Simulation summary

## AgAlS2 (P42/m)
WC results
remark: doubtful: it relaxed to a cell whose proportions differ from the given one's by over 8%
compression modulus: 18 GPa

## Ga₂Sb₂Se₃Te₃ (P2/m, no. 10)
rVV10 results
compression modulus: 36 GPa

## Ti₂ScN (R3̄m, no. 166)
MACE-MPA-0 (machine-learned potential) results
compression modulus: 125 GPa

## MnFeCo4Ga2 (P4/mmm)
LDA results
compression modulus: 240 GPa